Calculated properties

* gaseous LaCl2(OtBu), name: (tert-butoxo)dichlorolanthanum: ωB97M-V//ωB97X-D3(BJ) O 2p contribution to the orbital from which the electron is removed in vertical ionisation 60 %, C 2p contribution to the orbital from which the electron is removed in vertical ionisation 21 %, Cl 3p contribution to the orbital from which the electron is removed in vertical ionisation 8 %, √⟨r²⟩ of the orbital emptied upon vertical ionization 1.9 Å
* amorphous gallium zinc oxide with an atomic Ga:Zn ratio of 1:5, Zn atom (bonded to 3 O; to 4 O without the defect; 1.68 Å from the defect) at an O vacancy (charge 0; the missing O was bonded to 4 Zn; nearest metals Zn at 1.6 Å, Zn at 1.7 Å, Zn at 1.7 Å, Zn at 2.0 Å and Zn at 3.1 Å): LAK on r2SCAN geometries (remark: such values missed their lab check; a learned potential made the glass; the sign means little, as η is near 1) electric quadrupole interaction constant C_Q(⁶⁷Zn) 16.8 MHz
* Ir interstitial in a-Hf$_{2}$Si$_{2}$O$_{5}$N$_{2}$, charge state +3, E$_{F}$ at midgap, averaged over the lowest-energy site of each cell: HSE06 on r2SCAN geometries (remark: not checked against measurements; a learned potential made the glass) insertion energy relative to an isolated Ir atom -2.18 eV
* deprotonation of aqueous [Ce(C$_{4}$H$_{5}$O$_{6}$)(H$_{2}$O)$_{6}$]³⁺ to give [Ce(C$_{4}$H$_{4}$O$_{6}$)(H$_{2}$O)$_{6}$]²⁺ and H⁺, ligand, in any protonation state: L-tartrate: ωB97M-V/SMD//B3LYP-D4 with 12 explicit outer waters (remark: this method missed its lab check; the method's mean absolute error on like measurements is 1.6 log units) acid dissociation constant (pKa) at 25 °C -2.3, standard reaction free energy ΔG° at 25 °C -13.1 kJ mol⁻¹
* gaseous P(iPr)3⁺, doublet, cation of: triisopropylphosphine: ωB97X-D3(BJ) distance from the phosphorus centre to a ligand carbon atom 1.820 Å, smallest carbon–phosphorus–carbon angle 113 degrees, ∠(C–P–C)_max 115 degrees
* zircon-type HfSiO$_{4}$, defect pair of Al at the Si position and a H interstitial defect (Al$_\text{Si}$–H$_\text{i}$), charge +1, spin 1/2, about C1 symmetry, nucleus: O with 1 Si at 1.64 Å and 2 Hf at 2.17 to 2.31 Å, 2.77 Å from the atom with the most spin: DD-PBE0 on HSE06 geometries a$_{iso}$(¹⁷O) -4.31 MHz, axial component of the ¹⁷O hyperfine tensor, (A∥ − A$_{iso}$)/2 -4.11 MHz, ¹⁷O C$_{Q}$ -2.39 MHz, net unpaired spin inside the atomic Voronoi polyhedron 0.021 electrons
* one adsorbed Ag atom on a (110)-oriented Cu substrate compressed by 1.5% along both in-plane directions: RPBE (remark: not checked against measurements) minimum activation energy for surface diffusion by hopping 0.238 eV, adatom migration barrier for hopping in the second most favorable direction 0.718 eV, E$_{a}$ (exchange mechanism, adatom with surface atom) 0.348 eV
* (0001) surface of β-Si$_{3}$N$_{4}$ bearing 6.0 NH$_{2}$ and 6.0 NH per square nanometer, band of the rock of CH3 bonded to N (mixed with the antisymmetric N-C stretch of CH3 bonded to N; the 4th highest in wavenumber of 4 such; one mode per cell) at the reacting site after the step N-H* + SiMe3(NMe2) → N-SiMe2(NMe2)* + CH4, slab model with a cell area of 1.5 nm²: GGA-PBEsol (remark: such values missed their lab check in r2SCAN+rVV10; the product may have lower forms) vibrational frequency in the harmonic approximation 1039 1/cm
* Ti-doped polar orthorhombic Hf$_{0.5}$Zr$_{0.5}$O$_{2}$ (Pca2₁) with Ti on 12.5% of cation sites, epitaxial constraint: polar phase (001), biaxial strain 0%, orientation of lowest energy for this phase, 1 SQS, Hf$_{14}$Zr$_{14}$Ti$_{4}$O$_{64}$: HSE06 on r2SCAN+rVV10 geometries (remark: not checked against measurements) ΔE relative to the polar Pca2_1 film 0.0 meV per formula unit
* clean Ni(111), ordered monolayer of the phosphonic acid C12H24F3O3P (R-PO(OH)2 → RPO3H* + ½ H2, R = 12,12,12-trifluorododecyl), grafting density 3.21 molecules/nm², 1 per simulation cell: rev-vdW-DF2 (remark: not checked against measurements; uncertain by about 0.2 μB) adsorbate-induced shift in the spin moment of the FM slab 0.1 μB per molecule
* gas-phase ion-pair formation e⁻ + LaPhCl2 → LaCl2⁺ + Ph⁻ + e⁻: CCSD(T)//ωB97X-D3(BJ) (remark: not checked against measurements) thermochemical threshold at 0 K 8.27 eV
* ZrHfO$_{4}$ in Pc, no. 7, defect pair of Sr at the Hf position and Ti at the Hf position (Sr$_\text{Hf}$–Ti$_\text{Hf}$), polar orthorhombic phase, Hf and Zr in alternate (001) planes, charge -1, spin 1/2, about C1 symmetry, nucleus: Hf with 7 O at 2.03 to 2.27 Å, 2.08 Å from the atom with the most spin: PBEsol on HSE06 geometries (remark: this charge is never the stable one; the isotropic part lacks core polarization) isotropic hyperfine coupling constant of ¹⁷⁷Hf -18.7 MHz, ¹⁷⁷Hf anisotropic hyperfine parameter b (A∥ = a + 2b) 0.84 MHz
* Ar diffusion along the Σ5(310)[001] STGB in fcc Rh: RPBE (remark: the same calculation in r2SCAN missed its lab check) E$_{m}$ of the substitutional Ar–Rh vacancy pair along [001] 2.02 eV, E$_{m}$ of the substitutional Ar–Rh vacancy pair along [1$\bar{3}$0] 2.16 eV, argon interstitial or interstitialcy migration barrier in the [1$\bar{3}$0] direction 1.65 eV
* α-quartz SiO$_{2}$ in P3$_{2}$21, no. 154, Cd at the Si position (Cd$_\text{Si}$), charge -1, spin 1/2, about C1 symmetry, nucleus: Cd with 4 O at 2.03 to 2.40 Å, part of the defect, 2.4 Å from the atom with the most spin: HSE net unpaired spin inside the atomic Voronoi polyhedron -0.002 electrons, s-orbital spin population in the atom's PAW sphere -0.001 electrons, p-projected spin magnetization within the atom's PAW sphere -0.003 electrons, integrated d spin density inside the atomic PAW sphere 0.001 electrons
* gaseous Mn(C9H9S)(CO)3, of the crystal in space group P21/m, Z = 2 (primitive cell): r2SCAN on an unrelaxed geometry taken from a crystal energy of the S = 1 state relative to the S = 0 state 162 kJ mol⁻¹, energy of the S = 2 state relative to the S = 0 state 438 kJ mol⁻¹
* α-Al$_{2}$O$_{3}$ in R$\bar{3}$c, no. 167, defect pair of C at the O position and Ga at the Al position (C$_\text{O}$–Ga$_\text{Al}$), charge +1, spin 1/2, about C1 symmetry, nucleus: Al with 6 O at 1.81 to 2.00 Å, 2.93 Å from the atom with the most spin: DD-PBE0 on HSE06 geometries (remark: this charge is never the stable one; the isotropic part lacks core polarization) ²⁷Al isotropic hyperfine coupling constant 13.1 MHz, ²⁷Al anisotropic hyperfine constant b (A∥ = a + 2b) 1.64 MHz
* In/Gd co-substituted wurtzite AlN with cation-site fractions of 16.7% In and 16.7% Gd, unstressed, disorder represented by a single Al$_{32}$In$_{8}$Gd$_{8}$N$_{48}$ quasirandom cell: HSE06 on r2SCAN+rVV10 geometries (remark: this method missed its lab check; 4f levels left out) calculated energy gap (counting any defect levels) 3.31 eV
* elementary step HCHO* → HCO* + H* on (CH$_{3}$)$_{3}$CN-covered Mo(110) with 2.9 preadsorbed (CH$_{3}$)$_{3}$CN per nm², periodic surface cell of 1.75 square nanometres: optB88-vdW//rev-vdW-DF2 (remark: not checked against measurements) energy change of the surface reaction, each species adsorbed on its own -0.38 eV
* monoclinic HfO2 in P21/c, Os on Hf's site, charge +1, spin 3/2, about C1 symmetry, nucleus: O with 1 Os at 2.05 Å and 3 Hf at 2.18 to 2.33 Å, 2.05 Å from the atom with the most spin: HSE a$_{iso}$(¹⁷O) -4.02 MHz, axial component of the ¹⁷O hyperfine tensor, (A∥ − A$_{iso}$)/2 2.83 MHz, ¹⁷O C$_{Q}$ -3.43 MHz, asymmetry of the EFG tensor 0.18, net unpaired spin inside the atomic Voronoi polyhedron 0.090 electrons, s-orbital spin population in the atom's PAW sphere 0.002 electrons
* gaseous BBr3(OMe2), name: tribromo(dimethyl ether)boron: binary-encounter-Bethe (BEB) theory on G0W0 levels//ωB97X-D3(BJ) (remark: not checked against measurements) electron kinetic energy at the ionisation cross-section peak (E$_{peak}$) 66 eV
* amorphous indium zinc oxide with an atomic In:Zn ratio of 1:2, H atom (of a hydroxyl; nearest O at 0.987 and 1.75 Å; its O has Zn at 1.99 Å (which has 4 O), Zn at 2.00 Å (4 O), Zn at 2.15 Å (4 O)) at interstitial H (charge +1; as a hydroxyl; nearest metals Zn at 2.3 Å, Zn at 2.5 Å, Zn at 2.5 Å, In at 2.6 Å and Zn at 2.7 Å): r²SCAN (remark: such values missed their lab check, which had only other elements; a learned potential made the glass) nuclear quadrupole coupling constant C_Q of ²H 0.225 MHz, asymmetry η$_{Q}$ of the quadrupole coupling tensor 0.04
* OH⁻-mediated Nb–O bond scission in the Nb2O5 model cluster NbO(OH)2-ONbO(OH)2 in water, 3 further explicit waters, etchant at 1 mol/L, hydrolysis: r2SCAN-D4/SMD//B3LYP-D4 (remark: this method missed its lab check; the change with temperature is unreliable; rough, as its top isn't a saddle; the metal has fewer neighbors than in many solids, so may react far more easily than its film; the metal may hold too few waters; ωB97M-V's barriers on metals are below measured ones; forms with a further bridge, which can be much lower, were left out) log10 of the Eyring rate constant per bond (s⁻¹) at 80 °C and 1 M etchant 8.7
* m-ZrO$_{2}$, defect pair of Al at the Zr position and a H interstitial defect (Al$_\text{Zr}$–H$_\text{i}$), charge -1, spin 1/2, about C1 symmetry, nucleus: Zr with 7 O at 2.05 to 2.30 Å, 5.79 Å from the atom with the most spin: HSE (remark: not checked against measurements; this charge is never the stable one) quadrupolar coupling constant of ⁹¹Zr -24.8 MHz, asymmetry of the EFG tensor 0.10
* 3R-MoS$_{2}$ in R3m, no. 160, Bi at the Mo position (Bi$_\text{Mo}$): r2SCAN+rVV10 nearest-neighbour Bi–S distance, charge state 0 2.62 Å, off-center displacement of Bi (charge state 0) 0.04 Å, nearest-neighbour Bi–S distance, charge state -1 2.62 Å, off-center displacement of Bi (charge state -1) 0.02 Å, nearest-neighbour Bi–S distance, charge state -2 2.64 Å, off-center displacement of Bi (charge state -2) 0.02 Å
* product complex of the gas-phase ligand exchange MoO2I2 + Al(N(CH3)2)3 → MoO2(N(CH3)2)I + Al(N(CH3)2)2I, singlet state: ωB97M-V//ωB97X-D3(BJ) (remark: not checked against measurements) enthalpy change from the free reactants at 298 K -219.6 kJ mol⁻¹
* atomic C on the Si-terminated MnP-type RhSi(011) surface, cell axes with b < a < c, 1.3 C/nm², most stable site: BEEF-vdW on rescaled rev-vdW-DF2 geometries (remark: the same calculation in rev-vdW-DF2 missed its lab check on pure metals) chemisorption energy of C for μ_C = E(CH$_{4}$) − 2 E(H$_{2}$) (gas-phase references, negative if exothermic) 2.90 eV
* tetragonal perovskite TiBaO$_{3}$, Gd at the Ba position (Gd$_\text{Ba}$), using elemental reference phases for the atomic chemical potentials: HSE (remark: the perfect host is probably unstable at 0 K; the guest's 4f shell is frozen; not checked against measurements) formation energy (E$_{F}$ = E$_{g}$/2) -2.11 eV, lowest-formation-energy charge state at midgap 1 e, E$_{f}$(q = +1, E$_{F}$ = E$_{VBM}$) -3.78 eV, E$_{f}$(q = 0, E$_{F}$ = E$_{VBM}$) -0.44 eV
* vapor-phase SiHCl insertion into a bond of Ta(CH$_{3}$)$_{3}$Cl$_{2}$ producing Ta(SiHClCH$_{3}$)(CH$_{3}$)$_{2}$Cl$_{2}$: collision theory for hard spheres 5 Å across (remark: not checked against measurements; no saddle was found, and the real rate may be far lower; may be far slower at low pressure) common logarithm of an upper bound on the second-order rate coefficient in cm³ molecule⁻¹ s⁻¹ at 100 °C in the infinite-pressure limit -9.5, common logarithm of an upper bound on the second-order rate coefficient in cm³ molecule⁻¹ s⁻¹ at 200 °C in the infinite-pressure limit -9.5, common logarithm of an upper bound on the second-order rate coefficient in cm³ molecule⁻¹ s⁻¹ at 300 °C in the infinite-pressure limit -9.4, common logarithm of an upper bound on the second-order rate coefficient in cm³ molecule⁻¹ s⁻¹ at 400 °C in the infinite-pressure limit -9.4
* zincblende BP, H at the P position (H$_\text{P}$), defect charge +2, H relaxes away from the ideal site: r²SCAN shortest H–B distance among the neighbors of H and of its initial site 1.25 Å, longitudinal spring constant between hydrogen and its nearest boron atom among the neighbors of its relaxed and initial positions 14.0 eV/Å², interatomic distance from H to each of its 2nd to 4th nearest B among the neighbours of H and of its original site 2.64 Å, H–B bond-stretching force constant (2nd to 4th closest B atoms among the neighbours of H and of its original site) -0.4 eV/Å²
* HfN in Fm-3m, in shear on (110) along [1-10], other stresses relaxed: r²SCAN (remark: past the first instability in r2SCAN) ΔV/V$_{0}$ at shear strain γ = 10.5% 1.8 %, ΔV/V$_{0}$ at shear strain γ = 14% 3.2 %, ΔV/V$_{0}$ at shear strain γ = 16.2% 4.3 %, ΔV/V$_{0}$ at shear strain γ = 17.5% 5.0 %, ΔV/V$_{0}$ at shear strain γ = 19.2% 5.9 %, ΔV/V$_{0}$ at shear strain γ = 21% 6.9 %
* the reaction HCHO* → HCO* + H* on Ru(0001) precovered with 1.9 (MeCp) per nm², 1.59 nm² cell: harmonic transition-state theory on optB88-vdW//rev-vdW-DF2 (remark: the same calculation in rev-vdW-DF2 missed its lab check on clean surfaces' barriers; an adsorbed state may be short-lived) 300 °C reverse rate constant per site at unit coverages, log10(k/s⁻¹) 7.0
* bare AlN(10-10), ordered monolayer of the thiol C11H24OS (R-SH → RS* + H*, R = 11-hydroxyundecyl, H* on a surface anion): BEEF-vdW on rev-vdW-DF2 geometries (remark: not checked against measurements; a small difference, which magnifies errors) reaction energy per additional molecule as coverage goes from 2.59 to 3.24 nm⁻² (negative if favourable) -3.6 eV, reaction energy per additional molecule as coverage goes from 3.24 to 4.32 nm⁻² (negative if favourable) -3.3 eV